Compound & Space group & Case & Method & Remark & Result \\
\hline
Mo$_2$N$_6$TaW$_3$ & P3m1 & (0001) biaxial strain, ε = +1.6% & SCAN & - & density of states within about 0.4 eV of the Fermi level 0.500 states/eV per atom \\
LaRh$_6$Sn$_4$Y & P6/mmm & - & WC & doubtful & density of states within about 0.4 eV of the Fermi level 0.382 states/eV per atom \\
Hf5ZrN6 & P2/m & - & PBEsol & - & density of states within about 0.4 eV of the Fermi level 0.291 states/eV per atom \\
GePd$_4$Si & C2/m & - & PBE & - & density of states within about 0.4 eV of the Fermi level 0.417 states/eV per atom \\
CMo$_4$N$_5$Ta$_2$ & P3m1 & - & PBEsol & - & density of states within about 0.4 eV of the Fermi level 0.385 states/eV per atom \\
RuCo2NiSi8 & Cmmm & - & LDA (VWN) & - & density of states within about 0.4 eV of the Fermi level 0.340 states/eV per atom \\
AsB$_3$Ga$_3$N$_5$ & P3m1 & under an applied pressure of 0.5 GPa & rev-vdW-DF2 & - & density of states within about 0.4 eV of the Fermi level 0.129 states/eV per atom \\
C$_7$Mo$_2$W$_5$ & Cm & uniaxial [001] strain of +3.6%, laterally clamped & vdW-DF-cx & - & density of states within about 0.4 eV of the Fermi level 0.185 states/eV per atom \\
AsIn$_8$N$_7$ & Cm & (100) biaxial strain, ε = -1% & PBE & - & density of states within about 0.4 eV of the Fermi level 0.059 states/eV per atom; energy relative to the unstrained cell 2.265 meV/atom; mean in-plane stress, positive in tension -2.016 GPa \\
InSb4AlN6 & P3m1 & - & PBEsol & - & density of states within about 0.4 eV of the Fermi level 0.341 states/eV per atom \\
FeZn$_{13}$ & C2/m & [100]–[010] shear strain: +4.5% & PBE & - & density of states within about 0.4 eV of the Fermi level 0.298 states/eV per atom \\